Simulation summary

DFT-r2SCAN run on bixbyite In2O3 (space group Ia-3), Mg on In's site next to Zr on In's site, charge 0, on the In site with 6 O at 2.18 Å and the In site with 6 O at 2.13 to 2.23 Å (remark: such values missed their lab check, which had only other elements) finished: In 3d initial-state CLS (binding-energy scale, perfect-crystal reference) of one atom at a distance of 2.9 Å from the defect centre = 0.00 eV, initial-state In 3d core-level shift (CLS) in binding energy vs. pristine bulk, mean over 2 atoms 4.3 Å from the defect centre = -0.15 eV, In 3d initial-state CLS (binding-energy scale, perfect-crystal reference) of one atom at a distance of 4.9 Å from the defect centre = -0.17 eV